low-density amorphous InGaZnO₄ (4.75 g/cm³), O atom (neighbours Zn at 1.87 Å (which has 4 O), Zn at 1.99 Å (4 O), Zn at 2.06 Å (5 O), In at 2.24 Å (5 O)), defect-free quenched configuration #3 by r2SCAN ΔSCF (remark: not checked against measurements; a learned potential made the glass) => core-level O 1s binding-energy shift (relative to its element's mean in the defect-free film) -0.32 eV
amorphous SiO2 with 4.1 Si-CH3 per nm², O atom (in OH; bonded to H, and to Si of the surface; donating an H bond to O) of reacted H2O2 (split into OH (on Si) and CH4O (with CH3 from the slab, with no bond to the surface)), coverage 0.69 per nm² by HSE06 ΔSCF on r2SCAN+rVV10 geometries (remark: not checked against measurements; one small patch, and a learned potential made the glass; other products may be lower) => core-level O 1s binding-energy shift (relative to O bonded to H and O in gaseous H2O2) -3.95 eV
amorphous oxide of In and Zn in the atomic ratio 1:3, O atom (neighbours Zn at 2.08 Å (which has 4 O), Zn at 2.14 Å (4 O), In at 2.14 Å (5 O), Zn at 2.18 Å (5 O), In at 2.21 Å (4 O); 2.56 Å from the defect) at an O vacancy holding one H (charge +1; as H on metal; the missing O was bonded to 2 In and 2 Zn; nearest metals Zn at 1.8 Å, In at 2.2 Å, In at 2.4 Å, Zn at 2.6 Å and Zn at 3.0 Å) by r2SCAN ΔSCF (remark: not checked against measurements; a learned potential made the glass; without the cell's charged background, about 0.2 eV higher per unit of positive charge) => core-level O 1s binding-energy shift (relative to its element's mean in the defect-free film) 0.54 eV
amorphous In-Ga-Zn-O (In:Ga:Zn = 1:1:4), O atom (neighbours Zn at 1.92 Å (which has 4 O), Zn at 1.97 Å (4 O), In at 2.09 Å (4 O), In at 2.34 Å (6 O); 2.88 Å from the defect) at an O vacancy holding one H (charge +1; as H on metal; the missing O was bonded to 1 In, 1 Ga and 2 Zn; nearest metals Ga at 1.9 Å, Zn at 2.0 Å, In at 2.5 Å, Zn at 2.6 Å and Zn at 3.3 Å) by r2SCAN ΔSCF (remark: not checked against measurements; a learned potential made the glass; without the cell's charged background, about 0.2 eV higher per unit of positive charge) => core-level O 1s binding-energy shift (relative to its element's mean in the defect-free film) 0.19 eV
bare (100)-oriented silicon surface with asymmetric dimers in a primitive (2×2) pattern, O atom (bonded to 2 H, and to Si of the surface) of intact adsorbed H2O, adsorbed at a surface density of 0.85 × 10¹⁴ per cm² by HSE06 ΔSCF on r2SCAN+rVV10 geometries (remark: not checked against measurements) => core-level O 1s binding-energy shift (relative to O bonded to 2 H in gaseous H2O) 0.10 eV